Calculated properties

[r²SCAN] Li3Cd3Sn in No. 176: shear modulus μ = 24 GPa, Young's modulus (Y) = 60 GPa